Computed values

## Rb2I3BrF2 (Cmcm), Amm2-type order, 50% pairs of dissimilar atoms
SOGGA results
CBM effective mass: 0.38 mₑ

## K2CdSnCl6 (R3)
DFT (PBEsol) results
CBM effective mass: 0.45 mₑ

## C10H8I2N2Pt (C2/c), pressure: 4 GPa
r²SCAN+D3(BJ) results
remark: doubtful
CBM effective mass: 2.51 mₑ

## Mg4SSe2Te (Ama2)
BLYP results
CBM effective mass: 0.22 mₑ

## Mg2ZrMnN4 (P2/m)
MS-PBEl results
remark: doubtful
CBM effective mass: 0.51 mₑ

## C3H5N9 (P-1), pressure: 4.5 GPa
rVV10 results
CBM effective mass: 1.75 mₑ

## HfZr2PtSe8 (P2/m)
rev-vdW-DF2 results
remark: doubtful: the gap is so narrow that the bands may be inverted
CBM effective mass: 0.49 mₑ

## Cs2Cu2ZrTe4 (C222)
MS1 results
CBM effective mass: 0.59 mₑ